Calculated properties

the reaction SiClN(C(CH3)(NCH3))(CH3)* → SiN(C(CH3)(NCH3))(CH3)* + Cl* on Co/Si-terminated CoSi(100)
functional: RPBE//rev-vdW-DF2
remark: the top lies below the separated reactants or products
ETS − EIS, with the adsorbed reactant as initial state: 0.11 eV

dried amorphous SiO2, with strained, exposed Si and 1.4 free OH per nm², N atom (in C9H17N2Zr; bonded to 2 C and Zr; N-C 1.44 to 1.45 Å, N-Zr 2.05 Å) of reacted ZrCp(NMe2)3 (split into C9H17N2Zr (on O) and C2H6N (on Si)), coverage 0.69 per nm²
functional: r2SCAN ΔSCF on r2SCAN+rVV10 geometries
remark: not checked against measurements; one small patch, and a learned potential made the glass; the surface is metastable, as it has a lower form; other products may be lower
N 1s binding energy shift with respect to N bound to 2 C and one Zr in gas-phase CpZr(NMe2)3: 0.31 eV
initial-state part of the N 1s shift (relative to N bonded to 2 C and Zr in gaseous ZrCp(NMe2)3): 0.86 eV
final-state (screening) part of the N 1s shift (relative to N bonded to 2 C and Zr in gaseous ZrCp(NMe2)3): -0.55 eV